DFT results

We ran r²SCAN on Mg5ZnSb2As2 (P3m1) and found that its net moment is 0.00 μB/atom.
When cubic SbS2 (Fd-3m, no. 227) is calculated with r2SCAN+rVV10, the net moment is 0.00 μB/atom.